First-principles data

Compound & System & Method & Remark & Ir 4f7/2 core-level binding energy relative to E$_F$ (calibrated against one experimental peak) [eV] & Ir 4f7/2 chemical shift referenced to the substrate's own Ir 4f7/2 line [eV] \\
\hline
bare Ir(111) surface & surface Ir atom (bonded to 9 Ir, and to Ti of the adsorbate; 0.1 Å above the adsorbate-free surface's top heavy atom) beside intact adsorbed TiBr4, adsorbed at an areal density of 0.98/nm² & PBEsol ΔSCF on r2SCAN+rVV10 geometries & its lab check passed, but had no case like this & 60.48 & -0.32 \\